Calculated properties

PBEsol on r2SCAN geometries run on MoC [P-6m2], W migration by the interstitial mechanism (remark: not checked against measurements) finished: migration barrier (in all three dimensions) = 3.99 eV, solution energy at the highest saddle (against bulk W) = 12.80 eV, energy of the true interstitial above the lowest form, where it takes a host atom's site = 0.68 eV, migration barrier as a true interstitial, never resting on a host atom's site = 3.32 eV
DFT-r2SCAN run on dimolybdenum carbide [Pbcn], Rh diffusing by the vacancy mechanism, Mo-site substitution plus Mo vacancy, a < c < b cell convention (remark: not checked against measurements; activation energies built on it missed their lab check) finished: migration barrier (along [001]) = 2.78 eV, upper bound on the migration barrier (within the (010) plane) = 2.91 eV, upper bound on the migration barrier (in all three dimensions) = 2.98 eV
optB86b-vdW on r2SCAN geometries run on RuTi [Pm-3m], Sn migration by the vacancy mechanism, on Ru's site, paired with a vacancy of Ru (remark: not checked against measurements; a structure wasn't relaxed in its final electronic state; an upper bound; activation energies built on it missed their lab check) finished: migration barrier (in all three dimensions) = 3.96 eV, top of the highest hop in which the guest moves (above the lowest guest-vacancy pair) = 1.29 eV
RPBE run on diffusion of the pair of substitutional Sn and a vacancy on Si sites along the (131) twin boundary in C54 TiSi2, with a the shortest axis and c the longest (remark: not checked against measurements) finished: migration barrier (along [10-1]) = 1.46 eV, migration barrier (in the plane, perpendicular to [10-1]) = 1.89 eV, migration barrier in the easiest direction minus the bulk's = 0.63 eV, migration barrier in the easiest direction minus the bulk's, plus the segregation energy = -0.69 eV
optB86b-vdW on r2SCAN geometries run on TiAl3 [I4/mmm], Sc migration by the vacancy mechanism, on Al's site, paired with a vacancy of Al (remark: not checked against measurements; an upper bound; activation energies built on it missed their lab check) finished: migration barrier (within the (001) plane) = 1.68 eV, upper bound on the migration barrier (in all three dimensions) = 2.26 eV, top of the highest hop in which the guest moves (above the lowest guest-vacancy pair) = 0.85 eV
DFT-r2SCAN run on ZrC [Fm-3m], Zn migration by the vacancy mechanism, on Zr's site, paired with a vacancy of Zr (remark: not checked against measurements; a lower path may be missing; activation energies built on it missed their lab check) finished: migration barrier (in all three dimensions) = 4.26 eV, top of the highest hop in which the guest moves (above the lowest guest-vacancy pair) = 3.04 eV
RPBE run on diffusion of the pair of substitutional S and a vacancy on Cu sites along the Σ5 (310)[001] symmetric tilt grain boundary in θ-CuAl2 (remark: not checked against measurements; the defect's lowest form includes an antisite, and might come apart; a lower path may exist) finished: migration barrier (along [001]) = 1.25 eV
optB86b-vdW on r2SCAN geometries run on W [Pm-3n], Ca migration by the vacancy mechanism, on W's site, paired with a vacancy of W (remark: not checked against measurements) finished: migration barrier (along [010]) = 3.94 eV, upper bound on the migration barrier (in all three dimensions) = 4.51 eV, top of the highest hop in which the guest moves (above the lowest guest-vacancy pair) = 3.64 eV, solute-vacancy binding energy (positive if they attract) = 1.93 eV